Within DFT (PBEsol), Na3F2Cl (space group P-3m1) is found to have an enthalpy of formation of -2.36 eV atom⁻¹.
Within DFT (PBEsol), Ni₄SnZr (space group F-43m) (at 2.5 GPa) is found to have a softest optical mode frequency at q = 0 (negative if unstable) of 45.94 1/cm.
BiSbSeTe₂ (space group P2/m) (-0.75% uniaxial strain along [010]) was studied in rVV10, where its softest optical mode frequency at q = 0 (negative if unstable) equals 39.21 1/cm.
F₂NiO₂Sr₂ (space group I4/mmm) was studied in DFT (r2SCAN), where its electronic DOS in a window of about ±0.2 eV centered on the Fermi energy equals 0.260 states/eV per atom, its spin polarization P close to the Fermi level equals -66.56 % and its maximum site-projected spin moment equals 1.014 μ_B.
Within LDA+U, CdTe₂Zn (space group Pmc2₁) is found to have a highest Γ-point phonon frequency of the simulation cell of 187.9 1/cm.
PtRu (space group P4/mmm) was studied in DFT (r2SCAN), where its electronic DOS in a window of about ±0.2 eV centered on the Fermi energy equals 1.351 states/eV per atom and its mean carrier speed at the Fermi energy equals 5.036 10⁵ m/s.
Ag₂InSb₂Sn (space group R3m) was studied in DFT (PBEsol), where its cell volume per atom equals 25.0 Å³ per atom.
Within GLLB-SC, chalcopyrite ZnSiP2 (space group I-42d) is found to have a calculated energy gap of 2.24 eV. Measurements on ZnSiP2 (I-42d) find a band gap of 2.07 eV (chalcopyrite).
Zn3PdAg (space group C2/c) (at 5 GPa) was studied in DFT (PBEsol) (remark: without LO-TO splitting), where its maximum zone-center phonon frequency (no LO-TO splitting) equals 232 1/cm.
Within DFT (PBEsol), TaNbNi (space group Ima2) is found to have a cell volume per atom of 15.2 Å³ per atom.
CaZn2PCl3 (space group Pm) (on the lattice of CaZn2PBr3) was studied in DFT (r2SCAN), where its average nearest-neighbor distance equals 2.412 angstrom and its mean radius of the first coordination shell around the chlorine site equals 2.603 angstrom.
Within mBEEF, MgNiZn₅ (space group P4/mmm) (on the lattice of NiAgZn5) is found to have an electronic DOS in a window of about ±0.2 eV centered on the Fermi energy of 0.344 states/eV per atom.
HfSn2S3Se3 (space group R3) was studied in r2SCAN+D3(BJ), where its me* equals 0.50 mₑ.
Within BEEF-vdW, CsGeSb (space group P3m1) is found to have a softest optical mode frequency at q = 0 (negative if unstable) of 53.75 1/cm.
Within DFT (PBEsol), AlCu₂S₄Tl (space group I-4) is found to have a c44 of 38.99 GPa, a highest Γ-point phonon frequency of the simulation cell of 411.4 1/cm, a Voigt-Reuss-Hill Poisson ratio ν_VRH of 0.340, a polycrystalline longitudinal sound velocity of 4.729 km s⁻¹, a polycrystalline shear wave velocity of 2.331 km s⁻¹ and a Debye temperature from elastic constants of 287.9 K.
Within hybrid DFT (HSE06), Sc2InTe (space group R3m) is found to have a softest optical mode frequency at q = 0 (negative if unstable) of 75.82 1/cm.
Within DFT (r2SCAN), Sc2Te3 (space group C2/c) (at 6 GPa) is found to have a d_max from Te to its first coordination shell of 2.865 angstrom and a relative change in volume ΔV/V0 of -10.80 %.
Within DFT (PBEsol), CGePbSi₈Sn (space group P1) is found to have an electronic DOS in a window of about ±0.4 eV centered on the Fermi energy of 0.153 states/eV per atom, a highest Γ-point phonon frequency of the simulation cell of 703.1 1/cm and a ΔH_mix relative to SnPbGe₂Si₈ (P1) and SnPbC₂Si₈ (P1) of 26.04 meV/atom.
Within SevenNet-0 (machine-learned potential), YScAl2N4 (space group R3m) (-2.4% biaxial strain in the (10-10) plane, other dimensions held) is found to have a strain energy of 22.52 meV/atom and an average in-plane stress (tensile positive) of -14.29 GPa.
VZn7 (space group Fm-3m) was studied in DFT (PBEsol), where its electronic DOS in a window of about ±0.2 eV centered on the Fermi energy equals 0.359 states/eV per atom, its isotropic shear modulus μ (Hill approximation) equals 41.32 GPa, its isotropic Young's modulus in the Voigt–Reuss–Hill (VRH) scheme equals 110.2 GPa, its c11 equals 138.7 GPa, its c12 equals 95.83 GPa and its c44 equals 64.00 GPa.
FMnTe (space group P3m1) was studied in DFT (LDA) (remark: not the ground state), where its electronic DOS in a window of about ±0.2 eV centered on the Fermi energy equals 0.382 states/eV per atom, its mean carrier speed at the Fermi energy equals 4.953 10⁵ m/s, its spin polarization P close to the Fermi level equals 45.35 %, its maximum site-projected spin moment equals 3.792 μ_B, its isotropic shear modulus μ (Hill approximation) equals 12.49 GPa and its isotropic Young's modulus in the Voigt–Reuss–Hill (VRH) scheme equals 34.67 GPa.
Within hybrid DFT (HSE06), GeMoSi (space group P3₂12) (+1.5% biaxial strain in the (0001) plane) is found to have a cell parameter a of 4.744 angstrom, a unit-cell parameter c of 6.594 angstrom, a mass density of 7.622 g/cm3, an average nearest-neighbor distance of 2.584 angstrom, a smallest first-neighbour distance of silicon of 2.583 angstrom and a d_max from Si to its first coordination shell of 2.751 angstrom.
Within r2SCANh, InO₄V (space group F-43m) is found to have a calculated energy gap of 5.12 eV.
CrGe₄ (space group Im-3m) was studied in DFT (r2SCAN), where its net magnetization equals 0.46 Bohr magnetons per atom.